First-principles data

(110)-oriented Fr1 Pb1 Sb1 surface (#12), 8.6 Å thick layer by HSE06 -> calculated band gap 0.79 eV